bare copper(111), H2O adsorbed on a full inhibitor layer of benzotriazole (bound by benzotriazole → C6H4N3* + ½ H2; 4.7 per nm²), 1.48 nm² cell by r2SCAN+rVV10 (remark: includes a rearrangement of the surface) → shortest distance from the molecule's O to the surface's Cu 2.15 Å, shortest distance from the molecule's H to the surface's N 1.54 Å, elongation of the molecule's most stretched O-H bond on adsorption 7 %, net Bader charge of the adsorbed molecule 0.00 e